At the MGGAC level, C14H8S2 [P21/c] (at 8 GPa) shows a directionally averaged hole effective mass (harmonic mean) of 1.263 m_0.

At the r2SCAN level, monoclinic Ba2YBiO2Te3 [Cm] (constrained to the Ba2ScBiO2Te3 lattice) shows a directionally averaged hole effective mass (harmonic mean) of 0.646 m_0.

At the rSCAN level, tetragonal Ba4PbO5 [I4/m] (remark: doubtful) shows a directionally averaged hole effective mass (harmonic mean) of 0.854 m_0.

According to r2SCAN, tetragonal Ba2AgSbO6 [I4/m] (+2.4% [001] uniaxial strain, lateral dimensions fixed) (remark: doubtful: two programs disagree under PBEsol) has a directionally averaged hole effective mass (harmonic mean) of 3.503 m_0.

According to PBEsol, monoclinic BaSrAl2F10 [C2] (remark: doubtful) has a directionally averaged hole effective mass (harmonic mean) of 6.722 m_0.

According to TASK, rhombohedral GeBi2Te4 [R-3m] (-2.4% strain applied along the [11-20] axis) has a directionally averaged hole effective mass (harmonic mean) of 0.182 m_0.

At the rSCAN level, monoclinic AgBi2S3Cl [P21/m] (+2% (001) biaxial strain, out-of-plane dimension fixed) (remark: doubtful) shows a directionally averaged hole effective mass (harmonic mean) of 0.709 m_0.

According to mBEEF, orthorhombic CuSiO3 [Pmma] (ε_biax = -0.8% in the (001) plane) (remark: not the ground state; doubtful) has a directionally averaged hole effective mass (harmonic mean) of 2.127 m_0.

At the HSE06 level, La2Zr2O7 pyrochlore (ε_biax = +1.2% in the (111) plane) (remark: doubtful) shows a directionally averaged hole effective mass (harmonic mean) of 0.798 m_0.

At the MGGAC level, trigonal Mg5HgS4Se2 [P3m1] (ε_biax = -4.5% in the (11-20) plane) shows a directionally averaged hole effective mass (harmonic mean) of 0.675 m_0 and a 50th-percentile optical transition energy of 7.645 eV.

According to r2SCAN+rVV10, monoclinic AlB2N3 [Cm] (at 1.5 GPa) (remark: doubtful) has a directionally averaged hole effective mass (harmonic mean) of 1.061 m_0.

According to PBEsol, tetragonal Mg2TeSO8 [P-4m2] (remark: doubtful) has a directionally averaged hole effective mass (harmonic mean) of 3.363 m_0.